Compound; Space group; Case; Method; Remark; Equilibrium E_a for Pd-vacancy-assisted diffusion from the ground-state site, Pd-rich [eV]; Equilibrium activation energy Q for diffusion via Pd vacancies in the Si-rich limit, measured from its lowest-energy site [eV]
Pd2Si; P-62m; dissolved Fe, rich limits set by the pure elements or spontaneous vacancies, ignoring other compounds; optB86b-vdW on r2SCAN geometries; "the same calculation in r2SCAN missed its lab check; this route is in doubt"; 3.79; 1.56